Calculated properties

Task: estimate the r2SCAN result for interstitial H near the interface of SiO2 on the polar faces of 4H-SiC (1.2 Å into the amorphous SiO2 from interface 1, the Si face, (0001), of 4H-SiC against SiO2, bonded to 1 C at charge +2, bonded to 1 Si at charge -1) (remark: one site in one model; shallow levels aren't counted; includes a wider rearrangement of the stack).
Answer: lowest-formation-energy charge state with the Fermi level at the valence band edge of 4H-SiC 1 e and stable charge q for a Fermi energy at the 4H-SiC conduction-band edge -1 e